Simulation summary

We ran RPBE ΔSCF on r²SCAN+rVV10 geometries on a Cl atom (bonded to Si, and to Ti of the surface; one of 2 alike) of intact adsorbed SiCl2 on bare C54-TiSi2(001) (coverage 0.64 per nm²) (remark: not checked against measurements; the thin slab distorts; the surface is metastable, as it has a lower form; at best metastable, as a reacted form is lower) and found that its BE(Cl 2p3/2) + Φ(adsorbate-free surface) − BE(Cl 2p3/2, Cl bonded to Si in SiCl2 gas) is -2.90 eV.
We ran HSE06 ΔSCF on r²SCAN+rVV10 geometries on a Cl atom (bonded to B; accepting 2 H bonds from N; one of 3 alike) of intact adsorbed BCl3 on (10-10) surface of β-Si3N4 with NH2 and NH coverages of 4.5 and 4.5 nm⁻² (surface coverage 0.76 nm⁻²) (remark: not checked against measurements) and found that its Cl 2p3/2 binding energy minus that of Cl bonded to B in gaseous BCl3 is -3.28 eV.
When a Cl atom (bonded to Si; one of 2 alike) of intact adsorbed SiCl2 on (OH + H)/Si(100)-(2×1) (one pair per dimer, all OH on one side of the row) (surface coverage 0.85 nm⁻²) is calculated with HSE06 ΔSCF on r²SCAN+rVV10 geometries (remark: not checked against measurements; the surface is metastable, as it has a lower form; at best metastable, as a reacted form is lower), the Cl 2p3/2 binding energy minus that of Cl bonded to Si in gaseous SiCl2 is -2.87 eV.
We ran RPBE ΔSCF on r²SCAN+rVV10 geometries on a Cl atom (in Cl4Mo; bonded to Mo, and to Ag of the surface; one of 3 alike) of the adsorbed product of the step MoCl5 → MoCl4* + Cl* on bare Ag(111) surface (surface coverage 0.87 nm⁻²) (remark: not checked against measurements; may be in another magnetic state; the product may have lower forms) and found that its BE(Cl 2p3/2) + Φ(adsorbate-free surface) − BE(Cl 2p3/2, Cl bonded to H in HCl gas) is -6.08 eV.
When a Cl atom (bonded to B, and to Zn of the surface; one of 2 alike) of intact adsorbed BCl3 on hydroxylated wurtzite ZnO(0001) (5.6 bridging OH/nm²) (surface coverage 0.92 nm⁻²) is calculated with r²SCAN ΔSCF on r²SCAN+rVV10 geometries (remark: not checked against measurements; the slab has an unscreened polarization field; at best metastable, as a reacted form is lower; a bond of the surface opens), the Cl 2p3/2 binding energy minus that of Cl bonded to B in gaseous BCl3 is -5.17 eV, the ΔBE_initial(Cl 2p3/2) vs. Cl bonded to B in BCl3(g) is -3.27 eV and the final-state effect on the Cl 2p3/2 core-electron binding energy shift from Cl bonded to B in gaseous BCl3 is -1.90 eV.
We ran HSE06 ΔSCF on r²SCAN+rVV10 geometries on a Cl atom (bonded to Sn, and to Hf of the surface; Cl-Sn 2.37 Å, Cl-surface Hf 2.92 Å) of intact adsorbed SnCl4 on hydroxylated monoclinic HfO2 (-111) facet with 2.3 terminal OH and 2.3 μ-OH groups per nm² (surface coverage 0.76 nm⁻²) (remark: not checked against measurements; a bond of the surface opens) and found that its Cl 2p3/2 binding energy minus that of Cl bonded to Sn in gaseous SnCl4 is -1.58 eV.
When a Cl atom (bonded to 2 In of the surface) of reacted SiMe3Cl (split into C3H9FSi (with F from the slab, with no bond to the surface) and Cl (on In)) on fluorinated bixbyite In2O3(111) at a bridging F coverage of 3.4 nm⁻² (surface coverage 0.56 nm⁻²) is calculated with PBEsol ΔSCF on r²SCAN+rVV10 geometries (remark: not checked against measurements; other products may be lower), the Cl 2p3/2 XPS chemical shift from Cl bound to Si in gas-phase chlorotrimethylsilane (TMSCl) is -1.24 eV.
When a Cl atom (bonded to W, and to Ir of the surface; Cl-W 2.82 Å, Cl-surface Ir 2.34 Å) of intact adsorbed WOCl4 on (111) surface of iridium with 25% of its fcc hollows occupied by oxygen in a 2×2 superstructure (surface coverage 0.98 nm⁻²) is calculated with PBEsol ΔSCF on r²SCAN+rVV10 geometries (remark: not checked against measurements; partly dissociated, with a bond stretched by over 18%; at best metastable, as a reacted form is lower; a bond of the surface opens), the BE(Cl 2p3/2) + Φ(adsorbate-free surface) − BE(Cl 2p3/2, Cl bonded to W in WOCl4 gas) is -2.71 eV.
We ran HSE06 ΔSCF on r²SCAN+rVV10 geometries on a Cl atom (bonded to Al of the surface) of reacted Cl2 (split into Cl (on Al) and Cl (on N)) on AlN(10-10) (clean surface) (surface coverage 1.08 nm⁻²) (remark: not checked against measurements; other products may be lower) and found that its Cl 2p3/2 binding energy shift relative to Cl bonded to Cl in gas-phase Cl2 is -4.46 eV.
We ran r²SCAN ΔSCF on r²SCAN+rVV10 geometries on a Cl atom (in ClF, which has no bond to the surface; bonded to F) of reacted ClF3 (split into ClF (with no bond to the surface) and 2 × F (on Ge)) on (OH + H)/Ge(100)-(2×1) (one pair per dimer, all OH on one side of the row) (surface coverage 0.78 nm⁻²) (remark: not checked against measurements; other products may be lower; less sure, as electrons probably drifted into a level that the hole pulls down; a charge-transfer final state, so the main line may lie higher) and found that its Cl 2p3/2 binding energy shift relative to Cl bonded to 3 F in gas-phase ClF3 is -8.57 eV and its screening contribution to the Cl 2p3/2 binding energy shift with respect to Cl bound to 3 F atoms in gaseous ClF3 is -4.05 eV.
When a Cl atom (in Cl3Hf; bonded to Hf; accepting an H bond from O) of reacted HfCl4 (split into Cl3Hf (on O and Y) and Cl (on Y)) on hydroxylated bixbyite Y2O3(111), with 3.1 bridging OH per nm² (coverage 0.52 per nm²) is calculated with r²SCAN ΔSCF on r²SCAN+rVV10 geometries (remark: not checked against measurements; other products may be lower), the Cl 2p3/2 binding energy minus that of Cl bonded to Hf in gaseous HfCl4 is -3.92 eV, the ΔBE_initial(Cl 2p3/2) vs. Cl bonded to Hf in HfCl4(g) is -2.91 eV and the final-state effect on the Cl 2p3/2 core-electron binding energy shift from Cl bonded to Hf in gaseous HfCl4 is -1.01 eV.
When a Cl atom (in Cl2HSi; bonded to Si, and to Al of the surface) of reacted SiHCl3 (split into Cl2HSi (on Al) and Cl (on Al)) on bare Al(111) surface (surface coverage 0.91 nm⁻²) is calculated with PBEsol ΔSCF on r²SCAN+rVV10 geometries (remark: not checked against measurements; other products may be lower), the BE(Cl 2p3/2) + Φ(adsorbate-free surface) − BE(Cl 2p3/2, Cl bonded to Si in SiHCl3 gas) is -3.05 eV.
We ran r²SCAN ΔSCF on r²SCAN+rVV10 geometries on a Cl atom (in Cl4Si2; bonded to Si; one of 4 alike) of reacted Si2Cl6 (split into Cl4Si2 (on O) and 2 × Cl (on Ga)) on bare (010) β-Ga2O3 (surface coverage 0.73 nm⁻²) (remark: not checked against measurements; the surface is metastable, as it has a lower form; other products may be lower) and found that its Cl 2p3/2 binding energy minus that of Cl bonded to Si in gaseous Si2Cl6 is -1.47 eV, its ΔBE_initial(Cl 2p3/2) vs. Cl bonded to Si in Si2Cl6(g) is -0.66 eV and its final-state effect on the Cl 2p3/2 core-electron binding energy shift from Cl bonded to Si in gaseous Si2Cl6 is -0.81 eV.
When a Cl atom (in Cl3Zr; bonded to Zr) of the adsorbed product of the step O-H* + ZrCl4 → O-ZrCl3* + HCl on hydroxylated hexagonal La2O3(0001) (10.0 OH/nm²) (surface coverage 0.83 nm⁻²) is calculated with r²SCAN ΔSCF on r²SCAN+rVV10 geometries (remark: not checked against measurements; one of several forms of this termination; the surface is metastable, as it has a lower form; the product may have lower forms; a little less sure, as it converged slowly), the Cl 2p3/2 binding energy minus that of Cl bonded to Zr in gaseous ZrCl4 is -4.09 eV and the final-state effect on the Cl 2p3/2 core-electron binding energy shift from Cl bonded to Zr in gaseous ZrCl4 is -0.91 eV.
We ran PBEsol ΔSCF on r²SCAN+rVV10 geometries on a Cl atom (in Cl2Si; bonded to Si, and to Al of the surface; Cl-Si 2.35 Å, Cl-surface Al 2.28 Å) of the adsorbed product of the step SiCl3* → SiCl2* + Cl* (earlier: Si2Cl6 dissociates at its bond to SiCl3; SiCl3 = trichlorosilyl) on clean α-Al2O3(0001) surface (surface coverage 0.73 nm⁻²) (remark: not checked against measurements; the product may have lower forms) and found that its Cl 2p3/2 binding energy minus that of Cl bonded to Si in gaseous Si2Cl6 is -1.24 eV.
We ran r²SCAN ΔSCF on r²SCAN+rVV10 geometries on a Cl atom (bonded to Si, and to In of the surface) of intact adsorbed SiMe3Cl on bare InP(110) (coverage 0.68 per nm²) (remark: not checked against measurements) and found that its Cl 2p3/2 XPS chemical shift from Cl bound to Si in gas-phase chlorotrimethylsilane (TMSCl) is -0.41 eV, its initial-state part of the Cl 2p3/2 shift (relative to Cl bonded to Si in gaseous SiMe3Cl) is 1.45 eV and its final-state (screening) part of the Cl 2p3/2 shift (relative to Cl bonded to Si in gaseous SiMe3Cl) is -1.86 eV.